Calculated properties

| formula | system | functional | remark | lower bound on the magnitude of the TS imaginary frequency [cm^-1] |
|---|---|---|---|---|
| bare a-InGaZnO4 | reaction SiH(NMe2)3 → SiH(NMe2)2* + NMe2* (dissociative adsorption), periodic cell with a 1.16 nm² cross section | r2SCAN+rVV10 | one patch of a glass that a learned potential made; so low a frequency is only rough | 77 |
| H-terminated Si(100)-(2×1) (one H per dimer atom) | etch step Br2(g) → Br (held as an anion, near the surface but with no covalent bond to it) + Br (on a further Si and a further Si), with the surface's Si-Si parted (the first reaction of Br2 near the Si-Si back bond of (*Si)2(*SiH)SiBr), periodic slab with a lateral area of 1.18 nm² | r2SCAN+rVV10 | so low a frequency is only rough | 47 |
| bare bixbyite Y2O3(111) | etch step *OH + *OH → *O + H2O(g) (H2O forming from OH and a neighbouring OH; once the site has reacted with 2 HBr), 1.94 nm² cell | r2SCAN+rVV10 | the saddle may be that of another motion; so low a frequency is only rough | 99 |
| hydroxylated α-cristobalite SiO2(101) (single silanols, 4.9 OH/nm²) | reaction O-Pd(acac)* + HCOOH → O-Pd(O2CH)* + Hacac (co-reactant's ligand exchange; following O-H* + Pd(acac)2 → O-Pd(acac)* + Hacac; the grafted Pd is bonded to one O and one OH of the surface), periodic cell with a 1.63 nm² cross section | r2SCAN+rVV10 | so low a frequency is only rough | 115 |
| Ge(100)-(2×1), with one F on each dimer atom | etch step (*Ge)2(*GeF)GeF + Br2(g) → (*Ge)2GeBrF + *GeBrF (Br2 breaking the Ge-Ge dimer bond), 1.28 nm² cell | r2SCAN+rVV10 | a state is metallic, and so sensitive to the k-mesh; its electronic state is in doubt; so low a frequency is only rough | 144 |
| bare Cu2O(111) | reaction AlMe3 → AlMe2* + Me* (dissociative adsorption), 1.24 nm² cell | r2SCAN+rVV10 | the reference surface relaxed to a lower form; the saddle covers only part of the step; so low a frequency is only rough | 121 |